Relaxed structures from a DFT study of these cases, among others:
- a parallel bilayer of CdI2-type ZnCl2 on GaS in AbbA BcA stacking; sites lettered from the bottom, anions in capitals, strained to a common lattice
- a parallel bilayer of CdI2-type ZnCl2 on GaS in AbbA CaB stacking; sites lettered from the bottom, anions in capitals, strained to a common lattice
- a parallel bilayer of CdI2-type ZnCl2 on GaS midway between AbbA BcA and AbbA CaB stacking; sites lettered from the bottom, anions in capitals, strained to a common lattice
- a parallel bilayer of CdI2-type ZnCl2 on GaS in AbbA AbC stacking; sites lettered from the bottom, anions in capitals, strained to a common lattice
- a parallel bilayer of CdI2-type ZnCl2 on GaS sliding from AbbA BcA to AbbA CaB stacking; sites lettered from the bottom, anions in capitals, strained to a common lattice
- a parallel bilayer of CdI2-type ZnCl2 on GaS with its upper layer shifted 1/6 of the cell's long diagonal from AbbA AbC stacking; sites lettered from the bottom, anions in capitals, strained to a common lattice
- a parallel bilayer of CdI2-type ZnCl2 on GaS with its upper layer shifted 5/12 of the cell's long diagonal from AbbA AbC stacking; sites lettered from the bottom, anions in capitals, strained to a common lattice
- a parallel bilayer of CdI2-type ZnCl2 on GaS with its upper layer shifted 7/12 of the cell's long diagonal from AbbA AbC stacking; sites lettered from the bottom, anions in capitals, strained to a common lattice

They can include metastable forms, forms that only their symmetry keeps from distorting, and reference structures, such as a clean host or a free molecule. Many lattices were held, and may come from another functional.

A free-standing sheet (2 Cl and 1 Zn atoms), relaxed in r2SCAN+rVV10:
3
Lattice="3.082 -1.7794 0 3.082 1.7794 0 0 0 17" pbc="T T F"
Cl 0 0 7.143
Zn 2.055 0 8.5
Cl 4.109 0 9.857

A free-standing sheet (2 Cl, 2 Ga, 2 S and 1 Zn atoms), relaxed in r2SCAN+rVV10:
7
Lattice="3.082 -1.7794 0 3.082 1.7794 0 0 0 25" pbc="T T F"
S 0 0 6.984
Ga 2.055 0 8.069
Ga 2.055 0 10.506
S 0 0 11.59
Cl 0 0 15.324
Zn 2.055 0 16.681
Cl 4.109 0 18.038

A free-standing sheet (2 Cl, 2 Ga, 2 S and 1 Zn atoms), relaxed in r2SCAN+rVV10 with the layers' lateral shift held:
7
Lattice="3.082 -1.7794 0 3.082 1.7794 0 0 0 25" pbc="T T F"
S 0.009 0 7.102
Ga 2.064 0 8.187
Ga 2.047 0 10.624
S 6.153 0 11.708
Cl 1.042 0 15.191
Zn 3.077 0 16.548
Cl 5.128 0 17.905

A free-standing sheet (2 Cl, 2 Ga, 2 S and 1 Zn atoms), relaxed in r2SCAN+rVV10:
7
Lattice="3.082 -1.7794 0 3.082 1.7794 0 0 0 25" pbc="T T F"
S 0 0 7.273
Ga 2.055 0 8.358
Ga 2.055 0 10.795
S 0 0 11.879
Cl 2.055 0 15.047
Zn 4.109 0 16.403
Cl 0 0 17.76

A free-standing sheet (2 Cl, 2 Ga, 2 S and 1 Zn atoms), relaxed in r2SCAN+rVV10 with the layers' lateral shift held:
7
Lattice="3.082 -1.7794 0 3.082 1.7794 0 0 0 25" pbc="T T F"
S 6.16 0 7.242
Ga 2.05 0 8.327
Ga 2.059 0 10.763
S 0.005 0 11.848
Cl 2.561 0 15.067
Zn 4.626 0 16.423
Cl 0.518 0 17.78

A free-standing sheet (2 Cl, 2 Ga, 2 S and 1 Zn atoms), relaxed in r2SCAN+rVV10 with the layers' lateral shift held:
7
Lattice="3.082 -1.7794 0 3.082 1.7794 0 0 0 25" pbc="T T F"
S 6.163 0 7.221
Ga 2.054 0 8.306
Ga 2.056 0 10.743
S 0 0 11.827
Cl 3.079 0 15.087
Zn 5.138 0 16.443
Cl 1.029 0 17.8

A free-standing sheet (2 Cl, 2 Ga, 2 S and 1 Zn atoms), relaxed in r2SCAN+rVV10 with the layers' lateral shift held:
7
Lattice="3.082 -1.7794 0 3.082 1.7794 0 0 0 25" pbc="T T F"
S 0.004 0 7.247
Ga 2.058 0 8.332
Ga 2.052 0 10.769
S 6.159 0 11.852
Cl 3.598 0 15.061
Zn 5.65 0 16.416
Cl 1.539 0 17.773

A free-standing sheet (2 Cl, 2 Ga, 2 S and 1 Zn atoms), relaxed in r2SCAN+rVV10:
7
Lattice="3.082 -1.7794 0 3.082 1.7794 0 0 0 25" pbc="T T F"
S 0 0 7.275
Ga 2.055 0 8.36
Ga 2.055 0 10.797
S 0 0 11.881
Cl 4.109 0 15.045
Zn 0 0 16.4
Cl 2.055 0 17.758

A free-standing sheet (2 Cl, 2 Ga, 2 S and 1 Zn atoms), relaxed in r2SCAN+rVV10 with the layers' lateral shift held:
7
Lattice="3.082 -1.7794 0 3.082 1.7794 0 0 0 25" pbc="T T F"
S 6.156 0 7.101
Ga 2.047 0 8.186
Ga 2.061 0 10.623
S 0.01 0 11.707
Cl 5.125 0 15.193
Zn 1.032 0 16.549
Cl 3.089 0 17.907

A free-standing sheet (2 Cl and 1 Zn atoms), relaxed in rev-vdW-DF2:
3
Lattice="3.0523 -1.7747 0 3.0523 1.7747 0 0 0 17" pbc="T T F"
Cl 0.001 0 7.116
Zn 2.035 0 8.5
Cl 4.069 0 9.884

A free-standing sheet (2 Cl and 1 Zn atoms), relaxed in rev-vdW-DF2:
3
Lattice="3.102 -1.7909 0 3.102 1.7909 0 0 0 17" pbc="T T F"
Cl 0 0 7.133
Zn 2.068 0 8.5
Cl 4.136 0 9.867

A free-standing sheet (2 Cl, 2 Ga, 2 S and 1 Zn atoms), relaxed in rev-vdW-DF2:
7
Lattice="3.102 -1.7909 0 3.102 1.7909 0 0 0 25" pbc="T T F"
S 0 0 6.976
Ga 2.068 0 8.078
Ga 2.068 0 10.53
S 0 0 11.632
Cl 0 0 15.303
Zn 2.068 0 16.671
Cl 4.136 0 18.037

A free-standing sheet (2 Cl, 2 Ga, 2 S and 1 Zn atoms), relaxed in rev-vdW-DF2 with the layers' lateral shift held:
7
Lattice="3.102 -1.7909 0 3.102 1.7909 0 0 0 25" pbc="T T F"
S 0.01 0 7.086
Ga 2.078 0 8.188
Ga 2.06 0 10.64
S 6.193 0 11.743
Cl 1.05 0 15.182
Zn 3.097 0 16.549
Cl 5.159 0 17.915

A free-standing sheet (2 Cl, 2 Ga, 2 S and 1 Zn atoms), relaxed in rev-vdW-DF2:
7
Lattice="3.102 -1.7909 0 3.102 1.7909 0 0 0 25" pbc="T T F"
S 0 0 7.256
Ga 2.068 0 8.358
Ga 2.068 0 10.81
S 0 0 11.912
Cl 2.068 0 15.041
Zn 4.136 0 16.406
Cl 0 0 17.773

A free-standing sheet (2 Cl, 2 Ga, 2 S and 1 Zn atoms), relaxed in rev-vdW-DF2 with the layers' lateral shift held:
7
Lattice="3.102 -1.7909 0 3.102 1.7909 0 0 0 25" pbc="T T F"
S 6.199 0 7.225
Ga 2.063 0 8.327
Ga 2.073 0 10.779
S 0.005 0 11.881
Cl 2.577 0 15.059
Zn 4.655 0 16.425
Cl 0.522 0 17.792

A free-standing sheet (2 Cl, 2 Ga, 2 S and 1 Zn atoms), relaxed in rev-vdW-DF2 with the layers' lateral shift held:
7
Lattice="3.102 -1.7909 0 3.102 1.7909 0 0 0 25" pbc="T T F"
S 6.203 0 7.203
Ga 2.067 0 8.305
Ga 2.07 0 10.757
S 0.001 0 11.859
Cl 3.099 0 15.081
Zn 5.171 0 16.447
Cl 1.036 0 17.813

A free-standing sheet (2 Cl, 2 Ga, 2 S and 1 Zn atoms), relaxed in rev-vdW-DF2 with the layers' lateral shift held:
7
Lattice="3.102 -1.7909 0 3.102 1.7909 0 0 0 25" pbc="T T F"
S 0.004 0 7.229
Ga 2.072 0 8.331
Ga 2.065 0 10.783
S 6.199 0 11.885
Cl 3.621 0 15.054
Zn 5.687 0 16.42
Cl 1.549 0 17.787

A free-standing sheet (2 Cl, 2 Ga, 2 S and 1 Zn atoms), relaxed in rev-vdW-DF2:
7
Lattice="3.102 -1.7909 0 3.102 1.7909 0 0 0 25" pbc="T T F"
S 0 0 7.259
Ga 2.068 0 8.361
Ga 2.068 0 10.813
S 0 0 11.915
Cl 4.136 0 15.037
Zn 0 0 16.402
Cl 2.068 0 17.769

A free-standing sheet (2 Cl, 2 Ga, 2 S and 1 Zn atoms), relaxed in rev-vdW-DF2 with the layers' lateral shift held:
7
Lattice="3.102 -1.7909 0 3.102 1.7909 0 0 0 25" pbc="T T F"
S 6.195 0 7.084
Ga 2.059 0 8.186
Ga 2.075 0 10.639
S 0.011 0 11.741
Cl 5.158 0 15.184
Zn 1.038 0 16.551
Cl 3.11 0 17.918

A free-standing sheet (2 Cl and 1 Zn atoms), relaxed in optB86b-vdW:
3
Lattice="3.044 -1.7698 0 3.044 1.7698 0 0 0 17" pbc="T T F"
Cl 0.001 0 7.114
Zn 2.029 0 8.5
Cl 4.058 0 9.886

A free-standing sheet (2 Ga and 2 S atoms), relaxed in optB86b-vdW:
4
Lattice="3.0942 -1.7864 0 3.0942 1.7864 0 0 0 19" pbc="T T F"
S 0 0 7.172
Ga 2.063 0 8.276
Ga 2.063 0 10.724
S 0 0 11.828

A free-standing sheet (2 Cl and 1 Zn atoms), relaxed in optB86b-vdW:
3
Lattice="3.0942 -1.7864 0 3.0942 1.7864 0 0 0 17" pbc="T T F"
Cl 0 0 7.132
Zn 2.063 0 8.5
Cl 4.126 0 9.868

A free-standing sheet (2 Cl, 2 Ga, 2 S and 1 Zn atoms), relaxed in optB86b-vdW:
7
Lattice="3.0942 -1.7864 0 3.0942 1.7864 0 0 0 25" pbc="T T F"
S 0 0 6.979
Ga 2.063 0 8.084
Ga 2.063 0 10.532
S 0 0 11.638
Cl 0 0 15.295
Zn 2.063 0 16.664
Cl 4.126 0 18.032

A free-standing sheet (2 Cl, 2 Ga, 2 S and 1 Zn atoms), relaxed in optB86b-vdW with the layers' lateral shift held:
7
Lattice="3.0942 -1.7864 0 3.0942 1.7864 0 0 0 25" pbc="T T F"
S 0.011 0 7.088
Ga 2.074 0 8.193
Ga 2.054 0 10.641
S 6.176 0 11.746
Cl 1.048 0 15.176
Zn 3.089 0 16.544
Cl 5.146 0 17.912

A free-standing sheet (2 Cl, 2 Ga, 2 S and 1 Zn atoms), relaxed in optB86b-vdW:
7
Lattice="3.0942 -1.7864 0 3.0942 1.7864 0 0 0 25" pbc="T T F"
S 0 0 7.256
Ga 2.063 0 8.361
Ga 2.063 0 10.809
S 0 0 11.914
Cl 2.063 0 15.036
Zn 4.126 0 16.403
Cl 0 0 17.771

A free-standing sheet (2 Cl, 2 Ga, 2 S and 1 Zn atoms), relaxed in optB86b-vdW with the layers' lateral shift held:
7
Lattice="3.0942 -1.7864 0 3.0942 1.7864 0 0 0 25" pbc="T T F"
S 6.183 0 7.224
Ga 2.058 0 8.329
Ga 2.067 0 10.777
S 0.005 0 11.882
Cl 2.571 0 15.057
Zn 4.644 0 16.424
Cl 0.521 0 17.792

A free-standing sheet (2 Cl, 2 Ga, 2 S and 1 Zn atoms), relaxed in optB86b-vdW with the layers' lateral shift held:
7
Lattice="3.0942 -1.7864 0 3.0942 1.7864 0 0 0 25" pbc="T T F"
S 6.187 0 7.203
Ga 2.062 0 8.307
Ga 2.065 0 10.756
S 0.001 0 11.861
Cl 3.091 0 15.078
Zn 5.158 0 16.445
Cl 1.033 0 17.813

A free-standing sheet (2 Cl, 2 Ga, 2 S and 1 Zn atoms), relaxed in optB86b-vdW with the layers' lateral shift held:
7
Lattice="3.0942 -1.7864 0 3.0942 1.7864 0 0 0 25" pbc="T T F"
S 0.004 0 7.227
Ga 2.067 0 8.332
Ga 2.06 0 10.78
S 6.183 0 11.884
Cl 3.612 0 15.053
Zn 5.672 0 16.42
Cl 1.545 0 17.788

A free-standing sheet (2 Cl, 2 Ga, 2 S and 1 Zn atoms), relaxed in optB86b-vdW:
7
Lattice="3.0942 -1.7864 0 3.0942 1.7864 0 0 0 25" pbc="T T F"
S 0 0 7.258
Ga 2.063 0 8.363
Ga 2.063 0 10.811
S 0 0 11.915
Cl 4.126 0 15.034
Zn 0 0 16.401
Cl 2.063 0 17.769

A free-standing sheet (2 Cl, 2 Ga, 2 S and 1 Zn atoms), relaxed in optB86b-vdW with the layers' lateral shift held:
7
Lattice="3.0942 -1.7864 0 3.0942 1.7864 0 0 0 25" pbc="T T F"
S 6.179 0 7.086
Ga 2.053 0 8.191
Ga 2.071 0 10.639
S 0.012 0 11.744
Cl 5.144 0 15.178
Zn 1.035 0 16.547
Cl 3.103 0 17.915

A free-standing sheet (2 Ga and 2 S atoms), relaxed in LDA:
4
Lattice="3.0377 -1.7538 0 3.0377 1.7538 0 0 0 19" pbc="T T F"
S 0 0 7.201
Ga 2.025 0 8.296
Ga 2.025 0 10.704
S 0 0 11.799

A free-standing sheet (2 Cl and 1 Zn atoms), relaxed in LDA:
3
Lattice="3.0377 -1.7538 0 3.0377 1.7538 0 0 0 17" pbc="T T F"
Cl 0 0 7.163
Zn 2.025 0 8.5
Cl 4.05 0 9.837

A free-standing sheet (2 Cl, 2 Ga, 2 S and 1 Zn atoms), relaxed in LDA:
7
Lattice="3.0377 -1.7538 0 3.0377 1.7538 0 0 0 25" pbc="T T F"
S 0 0 7.05
Ga 2.025 0 8.144
Ga 2.025 0 10.552
S 0 0 11.648
Cl 0 0 15.284
Zn 2.025 0 16.623
Cl 4.05 0 17.959

A free-standing sheet (2 Cl, 2 Ga, 2 S and 1 Zn atoms), relaxed in LDA with the layers' lateral shift held:
7
Lattice="3.0377 -1.7538 0 3.0377 1.7538 0 0 0 25" pbc="T T F"
S 0.006 0 7.166
Ga 2.031 0 8.26
Ga 2.02 0 10.668
S 6.069 0 11.764
Cl 1.021 0 15.154
Zn 3.035 0 16.492
Cl 5.057 0 17.829

A free-standing sheet (2 Cl, 2 Ga, 2 S and 1 Zn atoms), relaxed in LDA:
7
Lattice="3.0377 -1.7538 0 3.0377 1.7538 0 0 0 25" pbc="T T F"
S 0 0 7.356
Ga 2.025 0 8.451
Ga 2.025 0 10.859
S 0 0 11.955
Cl 2.025 0 14.98
Zn 4.05 0 16.318
Cl 0 0 17.654

A free-standing sheet (2 Cl, 2 Ga, 2 S and 1 Zn atoms), relaxed in LDA with the layers' lateral shift held:
7
Lattice="3.0377 -1.7538 0 3.0377 1.7538 0 0 0 25" pbc="T T F"
S 6.071 0 7.319
Ga 2.021 0 8.413
Ga 2.029 0 10.822
S 0.004 0 11.917
Cl 2.524 0 15.009
Zn 4.559 0 16.347
Cl 0.511 0 17.683

A free-standing sheet (2 Cl, 2 Ga, 2 S and 1 Zn atoms), relaxed in LDA with the layers' lateral shift held:
7
Lattice="3.0377 -1.7538 0 3.0377 1.7538 0 0 0 25" pbc="T T F"
S 6.074 0 7.296
Ga 2.024 0 8.39
Ga 2.027 0 10.799
S 0.001 0 11.894
Cl 3.035 0 15.033
Zn 5.064 0 16.371
Cl 1.015 0 17.707

A free-standing sheet (2 Cl, 2 Ga, 2 S and 1 Zn atoms), relaxed in LDA with the layers' lateral shift held:
7
Lattice="3.0377 -1.7538 0 3.0377 1.7538 0 0 0 25" pbc="T T F"
S 0.003 0 7.321
Ga 2.028 0 8.415
Ga 2.023 0 10.824
S 6.072 0 11.919
Cl 3.545 0 15.006
Zn 5.569 0 16.344
Cl 1.518 0 17.68

A free-standing sheet (2 Cl, 2 Ga, 2 S and 1 Zn atoms), relaxed in LDA:
7
Lattice="3.0377 -1.7538 0 3.0377 1.7538 0 0 0 25" pbc="T T F"
S 0 0 7.359
Ga 2.025 0 8.454
Ga 2.025 0 10.862
S 0 0 11.957
Cl 4.05 0 14.977
Zn 0 0 16.314
Cl 2.025 0 17.651

A free-standing sheet (2 Cl, 2 Ga, 2 S and 1 Zn atoms), relaxed in LDA with the layers' lateral shift held:
7
Lattice="3.0377 -1.7538 0 3.0377 1.7538 0 0 0 25" pbc="T T F"
S 6.07 0 7.163
Ga 2.02 0 8.258
Ga 2.029 0 10.666
S 0.006 0 11.761
Cl 5.057 0 15.157
Zn 1.014 0 16.495
Cl 3.042 0 17.832

A free-standing sheet (2 Cl, 2 Ga, 2 S and 1 Zn atoms), relaxed in r2SCAN+rVV10 with the layers' lateral shift held:
7
Lattice="3.082 -1.7794 0 3.082 1.7794 0 0 0 25" pbc="T T F"
S 3.081 1.77 7.167
Ga 2.054 -0.01 8.252
Ga 2.056 0.008 10.689
S 3.083 -1.768 11.773
Cl 3.079 0.436 15.134
Zn 5.138 0.447 16.491
Cl 1.029 0.451 17.848
